Calculated properties

r2SCAN gives the Ta_Ga defect in zinc blende GaP [F-43m] (net spin 0 μB at charge +2 and 1 μB at charge +1) a mass-weighted structural difference ΔQ = (Σ mi ΔR_i²)^½ between charge states +2 and +1 of 1.13 amu^½ Å and a ΔR_max between charge states +2 and +1 of 0.04 angstrom.
HSE06 on r2SCAN geometries predicts that an O atom (bonded to 3 Ga; 2.54 Å from the defect) at an O vacancy (charge +2; the missing O was bonded to 3 Ga; nearest metals Ga at 1.4 Å, Ga at 2.0 Å, Ga at 2.3 Å, Ga at 2.7 Å and Ga at 3.3 Å) in Ga2O3 with an amorphous structure (remark: such values missed their lab check; a learned potential made the glass; the sign means little, as η is near 1) has a C_Q(¹⁷O) of 5.28 MHz.
r2SCAN on PBEsol geometries gives randomly distributed Ag_Mo substitutional defects in Mo [Im-3m] (6.0 per 100 lattice sites) a density of states at the Fermi level of 0.57 states/(eV atom).
ωB97X-D3(BJ) predicts that the reactant complex of the gas-phase protolysis CuI + HN(CH3)2 → Cu(N(CH3)2) + HI (singlet) has a H–I distance (bond formed in the reaction) of 4.74 angstrom and a MBO(H–I) for the bond formed during the reaction of 0.00.
HSE06 ΔSCF on r2SCAN geometries predicts that a hydroxyl's O at interstitial H (charge -1; with two electrons trapped on metals) in amorphous In-Ga-Zn-O (In:Ga:Zn = 2:1:2) (remark: a learned potential made the glass; most sites may ionize in a larger cell; some sites aren't minima in HSE06; most sites include a lasting rearrangement of the glass; most sites are probably less stable than at charge +1) has a 1σ of the O 1s CLS (N = 30 sites) of 0.46 eV.
RPBE on r2SCAN geometries gives one impact of a neutral 50 eV Ar atom on Si(100)-(2×1), with one H on each dimer atom (incident at 75° from the normal, on a line that passes 1.61 Å from H 1.4 Å above the top and 0.75 Å from H 1.4 Å above the top, slab at 0 K) (remark: not checked against measurements; one trajectory, not a mean) a permanent energy change of the relaxed substrate and any sputtered or scattered species at rest, referenced to the unbombarded substrate and free projectile of 2.68 eV.
transition-state theory with Eckart tunneling on r2SCAN-D4//ωB97X-D3(BJ) gives the gas-phase ligand exchange GaF3 + Si(CH3)3(N(CH3)2) → Ga(N(CH3)2)F2 + SiF(CH3)3 (remark: not checked against measurements; overstated, as the saddle lies below the reactants) a log10 k at 100 °C (high-pressure limit, k in cm³ molecule⁻¹ s⁻¹) of -9.5, a log10 k at 200 °C (high-pressure limit, k in cm³ molecule⁻¹ s⁻¹) of -9.5, a log10 k at 300 °C (high-pressure limit, k in cm³ molecule⁻¹ s⁻¹) of -9.8 and a log10 k at 400 °C (high-pressure limit, k in cm³ molecule⁻¹ s⁻¹) of -10.5.
r2SCAN predicts that an H atom (of a hydroxyl; nearest O at 0.976 and 2.12 Å; its O has Ga at 1.89 Å (which has 5 O), Zn at 2.00 Å (4 O)) at interstitial H (charge +1; as a hydroxyl; nearest metals Ga at 2.4 Å, Zn at 2.6 Å, Ga at 2.7 Å, Ga at 3.3 Å and In at 3.4 Å) in amorphous In-Ga-Zn-O (In:Ga:Zn = 1:2:1) (remark: such values missed their lab check, which had only other elements; a learned potential made the glass) has a ²H quadrupolar coupling constant (C_Q) of 0.263 MHz and an EFG tensor asymmetry of 0.04.
r2SCAN+rVV10 predicts that the reaction O-H* + MgCp2 → O-Mg(C5H5)* + CpH (first ligand exchange) on Ge(100)-(2×1), with one OH and one H on each dimer, and every OH on the same side of the row (1.28 nm² cell) has a product-state bond length of the newly formed Mg–O bond of 1.87 angstrom.
binary-encounter-Bethe (BEB) theory on G0W0 levels//ωB97X-D3(BJ) gives gaseous Hf(OMe)4(PMe3) (name: tetramethoxo(trimethylphosphine)hafnium) (remark: not checked against measurements) a maximum total electron-impact ionization cross section of 38.8 Å² and a position of the maximum in the electron ionisation cross-section of 76 eV.
transition-state theory with Eckart tunneling on r2SCAN-D4//ωB97X-D3(BJ) predicts that the gas-phase abstraction SiH(CH3)3 + CH3 → Si(CH3)3 + CH4 has a log10 k at 100 °C (high-pressure limit, k in cm³ molecule⁻¹ s⁻¹) of -15.8, a log10 k at 200 °C (high-pressure limit, k in cm³ molecule⁻¹ s⁻¹) of -15.2, a log10 k at 300 °C (high-pressure limit, k in cm³ molecule⁻¹ s⁻¹) of -14.7 and a log10 k at 400 °C (high-pressure limit, k in cm³ molecule⁻¹ s⁻¹) of -14.3.
G0W0@ωB97X-D3(BJ)//ωB97X-D3(BJ) predicts that gaseous Mg(OH)(hfac) (name: (hexafluoroacetylacetonato)(hydroxo)magnesium) has a vertical ionization energy from occupied level 1 (counted from the HOMO, degenerate levels as one) of 10.6 eV.
HSE06 on r2SCAN geometries predicts that an O atom (bonded to 3 Ga; 3.16 Å from the defect) at an O vacancy (charge 0; the missing O was bonded to 3 Ga; nearest metals Ga at 1.4 Å, Ga at 1.8 Å, Ga at 2.2 Å, Ga at 3.4 Å and Ga at 3.4 Å) in amorphous In-Ga oxide (In:Ga = 1:5) (remark: such values missed their lab check; a learned potential made the glass) has a C_Q(¹⁷O) of 4.14 MHz.
r2SCAN+rVV10 predicts that an N atom (in C6H18N3Sn; bonded to 2 C and Sn; one of 3 alike) of the adsorbed product of the step O-H* + Sn(NMe2)4 → O-Sn(NMe2)3* + HNMe2 on SiO2 (amorphous, 4.1 surface OH per nm²) (coverage 0.69 per nm²) (remark: one small patch, and a learned potential made the glass; the surface is metastable, as it has a lower form; the product may have lower forms) has a N-C bond distance of 1.46 angstrom, a N-Sn bond distance of 2.00 angstrom and a height along the surface normal, measured from the adsorbate-free slab's topmost heavy atom of -0.4 angstrom.
r2SCAN + one-dimensional multiphonon theory with HSE06 coupling gives a Sc_Si-V_C pair in 4H-SiC (on the hexagonal site of C and the quasi-cubic site of Si, net spin 1 μB at charge 0 and 0 μB at charge -1) (remark: the spin is unsure; from an extrapolated curve; such values missed their lab check badly, and real capture can be far faster) a σn (direct multiphonon, 300 K, q = 0) of 3.9e-16 cm².
DD-PBE0 on HSE06 geometries gives an Y_Ti-Y_Ti pair in anatase TiO2 [I41/amd] (charge -1, spin 1/2, about C1 symmetry, nucleus: Y with 6 O at 2.09 to 2.37 Å, part of the defect, 2.37 Å from the atom with the most spin) (remark: the isotropic part lacks core polarization) a ⁸⁹Y Fermi contact coupling a_iso of 3.88 MHz and a ⁸⁹Y dipolar hyperfine coupling constant T (A∥ = A_iso + 2T) of -0.38 MHz.
rev-vdW-DF2 predicts that Au(111) with adsorbed BCl3 and no other surface species or termination layer (coverage 0.86 per nm², intact) (remark: the same calculation in r2SCAN+rVV10 missed its lab check; the real surface's reconstruction is left out) has a ΔE_ads (negative means binding) of -0.38 eV.
optB88-vdW//rev-vdW-DF2 gives adsorbed HI splitting into H* and I* on the Mo/Si-terminated (110) facet of tetragonal MoSi2 (remark: not checked against measurements) a ΔrE for separately adsorbed species of -1.24 eV.
LC-ωPBE-D3(BJ)/SMD//B3LYP-D4 gives the aqueous cleavage of the Si-O bond of Si(OH)2F-OSi(OH)3 (a cluster model of SiO2) by HF (1 further explicit water, etchant at 1 mol/L, associative path) (remark: this method missed its lab check) a Gibbs free energy of the reactant complex relative to the separated reactants at 25 °C of 24.2 kJ/mol, a Gibbs free energy of the first transition state (Si-F bond formation and H transfer) relative to the separated reactants at 25 °C of 48.4 kJ/mol, a free energy of intermediate 1 (adduct) at 25 °C with respect to the separated reactants of 36.7 kJ/mol, a G(INT2, adduct) − G(separated reactants) at 25 °C of 23.1 kJ/mol, a ΔG(TS3, 2 H transfers) vs. separated reactants at 25 °C of 58.4 kJ/mol and a ΔG(separated reactants → adduct IM3) at 25 °C of 36.8 kJ/mol.
HSE06 on r2SCAN geometries gives a Ga atom (bonded to 4 O; 3.25 Å from the defect) (the lower in coupling of 2 such) at an O vacancy holding two H (charge 0; as two H on metals; the missing O was bonded to 2 Ga and 1 Zn; nearest metals Ga at 2.0 Å, Zn at 2.0 Å, Ga at 2.3 Å, Ga at 3.2 Å and Ga at 3.2 Å) in amorphous Ga-Zn-O with Ga:Zn = 2:1 (remark: such values missed their lab check; a learned potential made the glass) a ⁷¹Ga NMR quadrupolar coupling parameter C_Q of 7.3 MHz.
HSE06 gives a Ge_Al-Zr_Al pair in w-AlN (charge +1, spin 1/2, about Cs symmetry) (remark: this charge is never the stable one) a net unpaired spin on all aluminum atoms combined of 0.15 electrons, a net unpaired spin on all germanium atoms combined of 0.02 electrons, a net unpaired spin on all nitrogen atoms combined of 0.23 electrons and a net unpaired spin on all zirconium atoms combined of 0.60 electrons.
optB86b-vdW on r2SCAN geometries predicts that Re migration by the vacancy mechanism in Ni2Si [Pnma] (on Ni's site, paired with a vacancy of Ni, axes b < a < c) (remark: not checked against measurements; activation energies built on it missed their lab check) has a migration energy along [010] of 1.75 eV, an upper bound on the migration barrier within the (100) plane of 2.48 eV, an upper limit on the migration energy for diffusion in all three dimensions of 2.71 eV and a highest saddle-point energy for solute jumps, relative to the most stable solute–vacancy pair of 1.75 eV.
HSE06 on r2SCAN geometries predicts that an O atom (bonded to 1 In and 2 Ga; 2.34 Å from the defect) at interstitial H (charge +1; as a hydroxyl; nearest metals In at 2.5 Å, In at 2.7 Å, Ga at 2.7 Å, In at 2.7 Å and In at 2.9 Å) in amorphous In-Ga-O with In:Ga = 2:1 (remark: such values missed their lab check; a learned potential made the glass) has a C_Q(¹⁷O) of 3.09 MHz.
r2SCAN+rVV10 gives the band of the skeletal bend at Mo bonded to Cl, two O and S (one mode per cell) at the reacting site after the step S-H* + MoO2Cl2 → S-MoO2Cl* + HCl on cubic (zinc-blende) ZnS(110) with H2S adsorbed two-thirds molecularly and one-third dissociatively as SH and H, at one molecule per surface Zn site (1.2 nm² cell) (remark: not checked against measurements; the product may have lower forms) an IIR per cell (E ⊥ surface) of 0.0 km/mol.